Simulation summary

Compound, Symmetry, Case, Method, Remark, Result
Mg2NbN3, P21/c, -, DFT-HSE06, -, calculated smallest direct gap 2.22 eV
HfTi2O5, Cmc2_1, -, r²SCAN+U, -, largest atomic magnetic moment 0.70 Bohr magnetons; saturation magnetic polarisation Js 0.00 T; E(lowest non-FM order) − E(FM) -4 meV per magnetic atom
Bi2MnSnS6, R3, -, r²SCAN+rVV10, -, mass per unit volume 5.47 g/cm³; energy above the lowest-energy combination of other phases 75 meV atom⁻¹; crystal binding energy relative to isolated atoms 3.58 eV per atom
MgMo2CN2, R-3m, -, DFT-r2SCAN, -, mass per unit volume 7.21 g/cm³; energy above the lowest-energy combination of other phases 57 meV atom⁻¹; crystal binding energy relative to isolated atoms 5.73 eV per atom; electronic DOS g(EF) 0.23 per eV per atom
FeGeTe3, Pmn2_1, -, r²SCAN+rVV10, -, atomic volume 23.8 Å3/atom
Sr2Mn2NCl5, P-421m, -, r²SCANh, -, calculated energy gap 1.75 eV
BeV2O6, P3_212, (11-21)-oriented surface, DFT-r2SCAN, -, E_surf 0.85 J m-2
SrNb2, Pmma, -, DFT-r2SCAN, -, atomic volume 29.9 Å3/atom
HfTiReAu, P4/nmm, -, DFT-r2SCAN, -, enthalpy of formation -0.49 eV per atom
SrMnWO6, P312, -, r²SCAN+U, -, atomic volume 13.3 Å3/atom
HfZn3, Cmcm, (112)-oriented surface, DFT-r2SCAN, -, E_surf 1.57 J m-2
K2AgHgAsSe, P-3m1, -, r²SCAN+rVV10, -, B0 33 GPa
YAlSiTe, P3m1, -, r²SCAN+rVV10, -, atomic volume 25.9 Å3/atom
CoPd5Te4, I222, "double counting: fixed, bands: pbesol, kelvin: 600", PBEsol+DMFT at 600 K with a fixed double counting, -, magnetic-ion share of the DMFT DOS at the gap edge where that share is smaller (0 if gapless or if a wide band sets the gap) 0.00 %
Li3CuTe2, P-4m2, -, r²SCAN+rVV10, -, enthalpy of formation -0.84 eV per atom
Ni3CrTh8Si2O14, Amm2, -, DFT-r2SCAN, the magnetic order is undecided, magnetization M 0.14 Bohr magnetons per atom